Relaxed structures from a DFT study of Cu on Zn's site at the Se core of the 30° Shockley partial in ZnSe (F-43m)

They can include metastable forms and reference structures, such as a clean host or a free molecule. Learned potentials proposed many of the starting structures, and made any amorphous part.

The defect in the dipole's cell (CuSe288Zn287, charge +2, net moment 1 μB), relaxed in r2SCAN:
576
Lattice="21.4935 -19.6491 0.9503 20.2659 19.6491 -1.1305 0 0 16.0278" pbc="T T T"
Se 11.005 9.372 -0.544
Zn 27.235 10.252 -0.522
Se 27.238 12.688 -0.486
Se 15.682 6.102 -0.384
Se 22.661 6.134 -0.35
Zn 24.954 6.974 -0.412
Se 17.983 9.379 -0.379
Se 24.935 9.415 -0.431
Zn 13.33 10.178 -0.442
Zn 20.297 10.204 -0.376
Se 13.357 12.651 -0.437
Se 20.31 12.658 -0.355
Zn 15.687 13.457 -0.365
Zn 22.622 13.491 -0.386
Zn 22.727 3.69 -0.268
Zn 17.998 6.924 -0.346
Se 22.661 15.942 -0.317
Zn 18.075 16.756 -0.27
Se 25.248 -0.422 -0.066
Zn 13.867 0.4 -0.062
Zn 20.646 0.413 -0.067
Zn 27.494 0.464 -0.092
Se 18.366 -0.424 -0.035
Se 23.122 -3.681 0.101
Zn 18.494 -2.873 0.106
Zn 25.432 -2.879 0.124
Se 27.864 -6.942 0.248
Se 16.207 -3.718 0.193
Se 30.207 -3.627 0.232
Zn 30.188 -6.129 0.323
Zn 11.624 -3.053 0.281
Se 13.945 -7.016 0.377
Zn 9.289 -6.172 0.527
Se 9.3 -3.734 0.568
Zn 32.559 -2.917 0.574
Se 37.235 -3.726 0.66
Zn 9.372 0.403 0.695
Zn 4.705 -2.863 0.757
Se 39.697 -0.431 0.805
Se 4.789 -0.412 0.889
Se 32.773 -0.42 0.857
Zn 37.417 0.412 0.857
Zn 2.518 0.433 0.958
Se 37.581 2.861 1.06
Zn 5.095 3.69 1.19
Zn 33.081 3.789 1.204
Se 9.844 2.765 1.252
Se 33.064 6.206 1.274
Zn 30.745 0.666 1.406
Zn 7.503 6.911 1.385
Se 30.752 3.032 1.453
Se 12.166 6.039 1.519
Zn 28.409 7.029 1.458
Se 28.406 9.456 1.469
Zn 26.08 13.499 1.533
Zn 12.213 3.551 1.565
Se 26.129 6.161 1.587
Zn 14.484 6.887 1.609
Se 14.492 9.357 1.569
Se 21.463 9.394 1.625
Zn 16.813 10.181 1.622
Zn 23.769 10.225 1.58
Se 16.839 12.644 1.639
Se 23.774 12.67 1.606
Se 16.949 2.846 1.72
Se 23.897 2.86 1.746
Zn 19.254 3.67 1.744
Zn 26.16 3.726 1.662
Se 19.181 6.119 1.663
Zn 21.487 6.946 1.652
Zn 19.16 13.472 1.655
Se 19.212 15.93 1.725
Zn 21.533 16.773 1.702
Se 28.709 -0.408 1.939
Zn 17.157 0.405 1.931
Zn 24.077 0.418 1.925
Se 14.871 -0.436 1.994
Se 21.798 -0.419 1.953
Se 24.242 -16.767 2.102
Zn 19.636 -15.946 2.133
Se 19.645 -3.686 2.123
Se 26.64 -3.671 2.15
Zn 21.945 -2.87 2.097
Se 19.698 -13.495 2.211
Se 26.652 -13.5 2.216
Zn 22.019 -12.67 2.187
Se 22.039 -10.214 2.214
Zn 24.359 -9.404 2.223
Se 24.354 -6.941 2.194
Zn 19.701 -6.138 2.194
Zn 26.674 -6.145 2.236
Zn 15.006 -2.887 2.163
Zn 28.964 -2.895 2.193
Zn 15.124 -12.66 2.302
Se 29.016 -10.258 2.307
Zn 17.42 -9.403 2.262
Se 17.395 -6.957 2.257
Se 31.356 -6.957 2.345
Se 12.728 -3.732 2.327
Se 15.11 -10.228 2.353
Zn 31.337 -9.444 2.395
Zn 12.757 -6.169 2.36
Zn 10.455 -9.392 2.481
Se 10.442 -6.958 2.526
Zn 33.692 -6.184 2.512
Se 33.739 -3.704 2.579
Zn 8.145 -2.869 2.588
Se 8.282 -0.478 2.647
Se 5.841 -3.712 2.729
Zn 36.092 -2.907 2.668
Se 36.242 -0.44 2.848
Zn 40.855 0.417 2.823
Zn 6.051 0.39 2.868
Zn 33.998 0.459 2.883
Se 1.381 -0.418 2.954
Zn 36.477 3.712 3.079
Se 6.281 2.841 3.174
Se 34.152 2.887 3.186
Zn 8.677 3.494 3.311
Zn 31.907 7.025 3.292
Se 8.679 6.016 3.37
Se 29.587 6.237 3.449
Zn 29.553 3.827 3.471
Zn 10.989 6.879 3.502
Se 11.005 9.362 3.458
Zn 27.235 10.255 3.485
Se 27.235 12.69 3.523
Se 13.434 2.806 3.622
Se 15.687 6.106 3.622
Zn 24.953 6.974 3.595
Se 17.988 9.382 3.628
Se 24.936 9.415 3.577
Zn 13.329 10.177 3.563
Zn 20.301 10.208 3.63
Se 13.357 12.651 3.569
Zn 15.688 13.459 3.643
Zn 22.63 13.496 3.619
Se 27.332 2.891 3.672
Zn 15.739 3.648 3.7
Zn 22.722 3.687 3.74
Se 22.66 6.133 3.658
Zn 18.002 6.926 3.659
Se 20.317 12.662 3.652
Se 22.677 15.948 3.689
Zn 18.079 16.756 3.739
Se 11.42 -0.512 3.82
Se 20.433 2.854 3.763
Se 25.248 -0.421 3.948
Zn 20.607 0.41 3.931
Zn 27.494 0.467 3.919
Se 18.317 -0.417 3.953
Zn 13.636 0.352 3.994
Se 20.768 -16.78 4.127
Zn 23.094 -15.944 4.108
Se 23.123 -3.681 4.115
Zn 18.455 -2.865 4.109
Zn 25.432 -2.879 4.134
Se 23.167 -13.489 4.185
Zn 18.563 -12.668 4.225
Zn 25.493 -12.673 4.21
Se 25.526 -10.211 4.229
Zn 20.883 -9.401 4.221
Se 20.864 -6.947 4.202
Zn 23.177 -6.139 4.193
Se 16.158 -3.684 4.184
Se 30.208 -3.627 4.238
Se 16.245 -13.495 4.296
Se 18.568 -10.219 4.262
Zn 27.855 -9.414 4.291
Se 27.865 -6.938 4.25
Zn 16.218 -6.132 4.253
Zn 30.19 -6.129 4.329
Zn 11.554 -2.843 4.347
Zn 13.942 -9.398 4.355
Se 13.916 -6.961 4.362
Se 11.623 -10.195 4.469
Zn 9.274 -6.131 4.546
Se 9.26 -3.702 4.601
Zn 32.56 -2.917 4.58
Se 37.237 -3.725 4.668
Zn 4.726 -2.86 4.755
Se 39.702 -0.432 4.818
Se 4.853 -0.405 4.866
Se 32.773 -0.42 4.863
Zn 2.565 0.429 4.949
Zn 37.42 0.409 4.866
Se 37.586 2.857 5.067
Zn 5.106 3.694 5.16
Zn 33.083 3.798 5.209
Se 33.063 6.216 5.279
Zn 7.509 6.918 5.333
Zn 30.747 0.672 5.407
Se 9.901 2.778 5.391
Se 30.754 3.038 5.458
Se 12.185 6.098 5.531
Zn 28.407 7.029 5.466
Se 28.403 9.456 5.477
Zn 26.085 13.51 5.538
Zn 12.208 3.633 5.569
Se 26.126 6.16 5.595
Zn 14.506 6.913 5.612
Se 14.502 9.378 5.576
Se 21.466 9.397 5.632
Zn 16.823 10.193 5.628
Zn 23.772 10.23 5.587
Se 16.847 12.654 5.646
Se 23.779 12.677 5.614
Zn 10.289 0.319 5.748
Se 16.944 2.853 5.73
Zn 26.156 3.724 5.67
Se 19.182 6.123 5.671
Zn 21.487 6.948 5.659
Zn 19.168 13.479 5.661
Se 19.225 15.936 5.732
Zn 21.548 16.78 5.707
Se 23.891 2.858 5.754
Zn 19.248 3.673 5.752
Se 28.714 -0.406 5.944
Zn 17.143 0.409 5.939
Zn 24.054 0.415 5.93
Se 14.863 -0.419 6.005
Se 21.769 -0.417 5.956
Se 24.255 -16.768 6.098
Zn 19.641 -15.95 6.14
Se 19.621 -3.678 6.124
Zn 21.927 -2.868 6.101
Se 19.703 -13.499 6.217
Se 26.657 -13.496 6.205
Zn 22.023 -12.673 6.193
Se 22.044 -10.217 6.219
Zn 24.363 -9.405 6.229
Se 24.359 -6.943 6.2
Zn 19.689 -6.131 6.199
Zn 26.678 -6.145 6.241
Se 26.645 -3.672 6.156
Zn 14.981 -2.861 6.181
Zn 28.968 -2.894 6.199
Zn 15.119 -12.633 6.307
Se 29.018 -10.253 6.296
Zn 17.412 -9.388 6.266
Se 17.378 -6.94 6.258
Se 12.704 -3.716 6.331
Se 15.096 -10.195 6.355
Zn 31.341 -9.445 6.397
Se 31.358 -6.958 6.351
Zn 12.747 -6.148 6.369
Zn 10.452 -9.39 6.485
Se 10.438 -6.958 6.526
Zn 33.693 -6.184 6.518
Se 33.739 -3.704 6.586
Zn 8.145 -2.856 6.643
Se 5.843 -3.696 6.746
Zn 36.093 -2.907 6.674
Zn 40.881 0.414 6.826
Se 8.216 -0.42 6.873
Se 36.239 -0.44 6.853
Zn 5.971 0.471 6.88
Zn 33.995 0.46 6.887
Se 1.417 -0.41 6.954
Zn 36.477 3.711 7.08
Se 6.267 2.9 7.173
Se 34.152 2.887 7.189
Zn 8.645 3.667 7.295
Zn 31.908 7.03 7.299
Se 8.661 6.128 7.366
Zn 29.554 3.829 7.477
Se 29.589 6.239 7.455
Zn 10.999 6.902 7.518
Se 11.01 9.381 7.471
Zn 27.233 10.255 7.493
Se 27.233 12.692 7.531
Se 13.44 2.845 7.628
Se 15.689 6.119 7.633
Zn 24.95 6.973 7.603
Se 17.989 9.387 7.636
Se 24.934 9.415 7.584
Zn 13.335 10.184 7.574
Zn 20.303 10.211 7.638
Se 13.361 12.657 7.578
Zn 22.633 13.5 7.627
Se 27.333 2.892 7.677
Zn 15.752 3.667 7.712
Zn 22.715 3.684 7.749
Se 22.657 6.131 7.666
Zn 18.005 6.932 7.668
Se 20.32 12.665 7.66
Zn 15.691 13.461 7.65
Se 22.683 15.953 7.7
Zn 18.081 16.758 7.742
Se 20.423 2.851 7.773
Se 11.465 -0.444 7.941
Se 25.249 -0.422 7.944
Zn 20.582 0.406 7.944
Zn 27.494 0.467 7.92
Se 18.284 -0.414 7.977
Zn 13.707 0.425 8
Se 20.777 -16.781 8.132
Zn 23.105 -15.947 8.108
Se 23.123 -3.683 8.111
Zn 18.441 -2.862 8.118
Zn 25.432 -2.88 8.136
Se 23.175 -13.492 8.189
Zn 18.565 -12.67 8.226
Zn 25.503 -12.679 8.21
Se 25.53 -10.215 8.234
Zn 20.885 -9.403 8.222
Se 20.866 -6.949 8.197
Zn 23.179 -6.141 8.194
Se 16.137 -3.674 8.198
Se 30.209 -3.627 8.245
Se 16.247 -13.495 8.289
Se 18.57 -10.221 8.256
Zn 27.858 -9.419 8.289
Se 27.867 -6.941 8.255
Zn 16.208 -6.123 8.262
Zn 30.191 -6.13 8.334
Zn 11.534 -2.848 8.317
Zn 13.934 -9.37 8.367
Se 13.896 -6.924 8.386
Se 11.622 -10.189 8.474
Zn 9.281 -6.161 8.549
Se 9.272 -3.727 8.618
Zn 32.561 -2.916 8.587
Se 37.239 -3.723 8.674
Zn 4.731 -2.848 8.768
Se 39.703 -0.43 8.814
Se 4.869 -0.393 8.905
Se 32.773 -0.419 8.869
Zn 9.411 0.404 8.947
Zn 37.421 0.411 8.867
Zn 2.574 0.43 8.975
Se 37.585 2.86 9.07
Zn 5.095 3.7 9.177
Zn 33.082 3.792 9.214
Se 9.779 2.827 9.333
Se 33.064 6.209 9.281
Zn 30.745 0.668 9.415
Zn 7.492 6.947 9.359
Se 30.753 3.034 9.463
Se 12.159 6.05 9.545
Zn 28.409 7.031 9.472
Se 28.407 9.459 9.483
Zn 26.085 13.511 9.548
Zn 12.15 3.563 9.564
Se 26.128 6.162 9.601
Zn 14.481 6.888 9.623
Se 14.493 9.358 9.586
Se 21.463 9.394 9.64
Zn 16.814 10.181 9.636
Zn 23.769 10.229 9.594
Se 23.779 12.677 9.623
Se 16.928 2.84 9.744
Zn 26.159 3.726 9.675
Se 19.175 6.114 9.68
Zn 21.481 6.944 9.667
Se 16.842 12.645 9.654
Zn 19.162 13.473 9.668
Se 19.216 15.931 9.738
Zn 21.537 16.775 9.713
Se 23.895 2.858 9.758
Zn 19.239 3.663 9.765
Se 21.79 -0.423 9.942
Se 28.71 -0.408 9.949
Zn 24.07 0.416 9.928
Zn 17.091 0.396 9.971
Se 24.25 -16.766 10.11
Zn 19.642 -15.949 10.142
Se 19.635 -3.689 10.113
Zn 21.938 -2.874 10.101
Se 14.774 -0.417 10.084
Se 19.703 -13.498 10.22
Se 26.652 -13.491 10.221
Zn 22.024 -12.673 10.195
Se 22.044 -10.217 10.223
Zn 24.364 -9.406 10.233
Se 17.391 -6.956 10.245
Se 24.358 -6.943 10.205
Zn 19.699 -6.14 10.197
Zn 26.677 -6.146 10.245
Se 26.643 -3.673 10.16
Zn 14.972 -2.863 10.201
Zn 28.966 -2.895 10.204
Zn 15.123 -12.653 10.303
Se 15.108 -10.218 10.336
Se 29.013 -10.231 10.31
Zn 17.421 -9.402 10.264
Zn 31.34 -9.434 10.407
Se 31.357 -6.95 10.359
Zn 12.726 -6.085 10.395
Se 12.65 -3.616 10.395
Zn 10.46 -9.393 10.495
Se 10.441 -6.956 10.541
Zn 33.694 -6.18 10.526
Se 33.74 -3.701 10.593
Zn 8.172 -2.898 10.655
Zn 36.093 -2.905 10.68
Se 5.853 -3.692 10.759
Zn 40.86 0.418 10.828
Se 8.324 -0.462 10.934
Se 36.242 -0.438 10.857
Zn 6.039 0.423 10.929
Zn 33.996 0.46 10.893
Se 1.389 -0.414 10.952
Zn 36.478 3.711 11.086
Se 6.248 2.872 11.187
Se 34.152 2.887 11.196
Zn 8.598 3.653 11.324
Zn 31.908 7.013 11.304
Se 8.649 6.121 11.377
Zn 29.553 3.823 11.483
Se 29.586 6.232 11.461
Zn 10.987 6.897 11.523
Se 11.005 9.376 11.476
Zn 27.232 10.248 11.499
Se 27.229 12.684 11.54
Se 13.37 2.756 11.648
Se 15.665 6.077 11.641
Zn 24.952 6.972 11.608
Se 17.979 9.369 11.642
Se 24.932 9.413 11.591
Zn 13.33 10.18 11.579
Zn 20.293 10.201 11.644
Se 13.358 12.653 11.584
Zn 22.625 13.493 11.635
Se 27.332 2.889 11.683
Zn 15.703 3.617 11.719
Se 22.659 6.132 11.671
Zn 17.984 6.91 11.674
Se 20.312 12.656 11.666
Zn 15.688 13.459 11.656
Se 22.668 15.945 11.705
Zn 18.076 16.757 11.749
Se 20.436 2.851 11.775
Zn 22.725 3.687 11.753
Se 18.348 -0.43 11.938
Zn 20.631 0.407 11.929
Zn 27.493 0.464 11.927
Se 25.248 -0.424 11.951
Se 20.769 -16.779 12.139
Zn 23.096 -15.943 12.116
Se 23.124 -3.684 12.118
Zn 18.474 -2.878 12.112
Zn 25.433 -2.882 12.143
Se 23.169 -13.488 12.197
Zn 18.565 -12.672 12.232
Zn 25.494 -12.672 12.222
Se 25.526 -10.21 12.244
Zn 20.885 -9.405 12.229
Se 20.865 -6.95 12.205
Zn 23.179 -6.143 12.202
Se 16.18 -3.714 12.168
Zn 13.709 0.372 12.18
Se 16.246 -13.496 12.296
Se 18.569 -10.222 12.264
Zn 13.947 -9.425 12.345
Zn 27.852 -9.407 12.304
Se 13.927 -6.988 12.335
Se 27.864 -6.932 12.265
Zn 16.232 -6.161 12.255
Zn 30.19 -6.126 12.343
Se 30.208 -3.624 12.252
Se 11.625 -10.209 12.478
Zn 11.578 -2.997 12.527
Zn 9.278 -6.186 12.568
Zn 32.56 -2.915 12.595
Se 9.271 -3.749 12.652
Se 37.235 -3.725 12.68
Zn 4.712 -2.856 12.778
Se 39.697 -0.43 12.822
Se 4.816 -0.4 12.893
Se 32.774 -0.419 12.876
Zn 37.416 0.412 12.875
Cu 9.307 0.523 12.864
Zn 2.532 0.434 12.964
Se 37.583 2.86 13.079
Se 11.496 -0.567 13.196
Zn 5.081 3.698 13.19
Zn 33.082 3.79 13.222
Se 9.771 2.828 13.344
Se 33.063 6.207 13.292
Zn 30.745 0.667 13.422
Zn 7.486 6.947 13.371
Se 30.753 3.033 13.471
Se 12.157 6.054 13.547
Zn 28.406 7.018 13.479
Se 28.399 9.444 13.49
Zn 12.134 3.575 13.588
Se 26.125 6.156 13.608
Zn 14.481 6.887 13.63
Se 14.491 9.356 13.59
Se 21.463 9.396 13.646
Zn 16.812 10.179 13.642
Zn 23.769 10.228 13.601
Se 23.775 12.675 13.629
Zn 26.082 13.506 13.557
Se 16.954 2.843 13.737
Zn 26.159 3.721 13.682
Se 19.179 6.122 13.684
Zn 21.486 6.947 13.672
Se 16.839 12.642 13.659
Zn 19.159 13.471 13.674
Se 19.211 15.93 13.744
Zn 21.53 16.776 13.72
Se 23.896 2.856 13.765
Zn 19.258 3.676 13.763
Zn 24.071 0.414 13.938
Se 15.039 -0.486 14.035
Se 21.789 -0.42 13.957
Se 28.71 -0.408 13.957
Zn 17.282 0.418 13.954
Se 24.235 -16.765 14.119
Se 19.64 -3.688 14.126
Zn 21.942 -2.871 14.109
Zn 19.639 -15.947 14.152
Se 19.7 -13.496 14.23
Se 26.646 -13.493 14.227
Zn 22.022 -12.672 14.207
Se 22.042 -10.216 14.233
Zn 24.362 -9.406 14.246
Se 24.356 -6.943 14.215
Zn 19.7 -6.141 14.207
Se 26.641 -3.673 14.17
Zn 15.077 -2.939 14.203
Zn 28.965 -2.895 14.213
Zn 15.122 -12.654 14.313
Se 29.01 -10.232 14.32
Zn 17.417 -9.406 14.274
Se 17.391 -6.96 14.26
Zn 26.676 -6.147 14.259
Se 15.103 -10.219 14.35
Zn 31.338 -9.439 14.416
Se 31.356 -6.953 14.367
Zn 12.79 -6.314 14.388
Se 12.834 -3.892 14.377
Zn 10.453 -9.431 14.502
Se 10.45 -7.001 14.543
Zn 33.692 -6.182 14.533
Se 33.738 -3.702 14.6
Zn 8.133 -2.857 14.653
Zn 36.092 -2.906 14.688
Se 5.836 -3.698 14.763
Se 8.159 -0.396 14.754
Zn 40.855 0.418 14.837
Se 36.24 -0.439 14.867
Zn 5.905 0.451 14.934
Zn 33.995 0.459 14.903
Se 1.382 -0.414 14.962
Zn 36.476 3.711 15.095
Se 6.235 2.886 15.201
Se 34.15 2.886 15.205
Zn 8.599 3.674 15.316
Zn 31.907 7.011 15.316
Se 8.647 6.127 15.391
Zn 29.554 3.821 15.492
Se 29.586 6.23 15.47
Zn 10.991 6.892 15.533
Se 11.626 -0.611 15.646
Se 13.442 2.796 15.619
Se 27.332 2.889 15.692
Zn 15.755 3.65 15.72
Se 20.438 2.855 15.782
Se 20.767 -16.779 16.149
Zn 23.094 -15.943 16.132
Se 23.169 -13.488 16.208
Zn 18.562 -12.67 16.242
Zn 25.499 -12.68 16.237
Zn 20.882 -9.403 16.238
Se 20.863 -6.948 16.216
Zn 23.177 -6.14 16.21
Se 16.244 -13.496 16.307
Se 18.566 -10.221 16.276
Se 25.527 -10.216 16.254
Zn 27.855 -9.422 16.322
Zn 16.239 -6.165 16.278
Zn 13.954 -9.446 16.384
Se 11.625 -10.211 16.495
